At the HSE06 hybrid DFT level, barium titanium lead oxide (Ba2TiPbO6) [Amm2, No. 38] (ε_[100] = -1.5%, uniaxial) shows a computed minimum direct energy gap of 2.784 eV.
At the DFT-LDA level, tungsten niobium vanadium silicide (WNbVSi6) [P2, No. 3] (remark: doubtful: it includes the strain energy of another functional's geometry) shows a ΔH_f of -0.51 eV/atom.
According to PBE+D3(BJ), WMoS2Se2 [P-6m2] (-3% biaxial strain in the (0001) plane) (remark: without LO-TO splitting) has a maximum zone-center phonon frequency (no LO-TO splitting) of 438 cm-1.
According to PBE0, scandium lutetium fluoride (ScLuF6) [P2/m, No. 10] (in the unit cell of YLuF6) has a computed E_g of 8.34 eV.